DFT results

Formula  Symmetry  System  expt.  Method  Remark  Result
rhombohedral Sr4As2HBr  R-3m, no. 166  -  -  DFT-r2SCAN  -  ΔH_f -1.44 eV per atom
orthorhombic TaZr3C4  Cmmm, no. 65  -  -  DFT-r2SCAN  -  lattice parameter a 6.571 Å; cell parameter along the b axis 9.279 Å; c lattice constant 3.279 Å; density 8.350 g/cc; nearest-neighbor distance averaged over all atoms 2.295 Å
trigonal NbVZrN3  P3m1, no. 156  on the lattice of ZrTiNbN3  -  MACE-MPA-0 (machine-learned potential)  -  lowest Γ-point phonon frequency excluding acoustic modes (imaginary reported as negative) 84.55 1/cm
rhombohedral SnPbS2  R-3m, no. 166  -  SnPbS2 (Pnma): optical gap = 1.05 eV  HISS  -  theoretical VBM–CBM gap 0.39 eV
monoclinic Ga4In2AsP3Sb2  C2, no. 5  -  -  DFT-HSE06  -  conduction-band effective mass 0.07 m_0
Cd2SeTe  R-3m  -  -  DFT-HSE06  -  mean atomic volume 25.5 Å^3/atom
VRu2Si  Fm-3m  -  -  DFT-r2SCAN  not the ground state  density 9.066 g/cc; nearest-neighbor distance averaged over all atoms 2.557 Å; lattice parameter a 5.906 Å; V-site bond length averaged over the 8 nearest neighbours 2.557 Å
orthorhombic In2Ag3NiAu2  C222, no. 21  -  -  DFT-r2SCAN  -  DOS near E_F (about ±0.4 eV) 0.385 states/eV per atom; maximum zone-centre phonon frequency ω_max of the modelled cell 176.8 1/cm; enthalpy of mixing ΔH_mix from the I-4m2 end members AuAg2In and AuNi2In 35.18 meV per atom
cubic PtLi2Sb  F-43m, no. 216  -  -  DFT-r2SCAN  -  intrinsic resistivity at 300 K 16.7 μΩ cm
tetragonal AuPt  P4/nmm, no. 129  2 + 2 superlattice  Au0.5Pt0.5 (alloy): resistivity = 43.5 μΩ cm (quenched single-phase solid solution, approximate maximum near 50% Au)  DFT-r2SCAN  -  ρ_ph(300 K) in the ab plane 9.866 μΩ cm; phonon resistivity ρ_ph parallel to c at T = 300 K 12.60 μΩ cm; λ_e-ph 0.387; conduction-electron mean free path at 300 K 11.52 nm
orthorhombic Cu2GeSe3  -  +0.5% biaxial strain in the (010) plane  unstrained Cu2GeSe3 (Imm2): band gap = 0.78 eV (direct)  DFT-r2SCAN  -  theoretical VBM–CBM gap 0.00 eV
rhombohedral MoVTa2C4  R3m, no. 160  -  -  BEEF-vdW  -  ΔH_f -0.38 eV per atom
tetragonal Al3P2Sb  I-4m2, no. 119  -  -  DFT-HSE06  -  theoretical smallest direct gap 1.851 eV
tetragonal CdZn2BeSe4  P-42m, no. 111  -  -  HISS  -  theoretical smallest direct gap 2.885 eV
Ti6PdIn  Pm-3  -  -  SCAN+rVV10  -  mean atomic volume 16.6 Å^3/atom
Cs3RbN6I2  P4  -  -  DFT-r2SCAN  -  lowest Γ-point phonon frequency excluding acoustic modes (imaginary reported as negative) 42.37 1/cm; orientationally averaged electronic relative permittivity ε_r,∞ 2.798; long-wavelength index of refraction (isotropic average) 1.673; refractive index difference n_e − n_o -0.106
trigonal TiSn2S3Se3  P3m1, no. 156  at 1 GPa  -  PBEsol+DMFT  -  largest local d moment surviving at long times in the paramagnet 0.000 μ_B; maximum equal-time d-shell moment 1.435 μ_B
AuBiAs  P3m1  -  -  DFT (LDA)  -  DOS near E_F (about ±0.2 eV) 0.481 states/eV per atom; avg. Fermi velocity v_F 8.804 10⁵ m/s
orthorhombic Al4CdRu3  Pmmm, no. 47  -  -  DFT-r2SCAN  -  λ_e-ph 0.204; conduction-electron mean free path at 300 K 19.35 nm
rhombohedral AlVO2  R-3m, no. 166  -  -  rMS-RPBEl  doubtful: the cells may be in different spin or electronic states, so their differences needn't come from the stated change  ΔH_f -1.76 eV per atom
Mo4RuAlN2  P-6m2  -  -  DFT-PBEsol  -  lowest Γ-point phonon frequency excluding acoustic modes (imaginary reported as negative) 59.86 1/cm
orthorhombic ZnSrO2  Pnma, no. 62  -  -  DFT-PBEsol  -  ΔH_f -2.16 eV per atom
tetragonal Zn3WTi4  P4/mmm, no. 123  -  -  PET-OMat-S (machine-learned potential)  -  bulk elastic modulus 119 GPa
Co4Sb3AsS4  P1  -  -  r2SCAN+rVV10  -  enthalpy of mixing ΔH_mix from the Pca21 end members CoAsS and CoSbS 18.49 meV per atom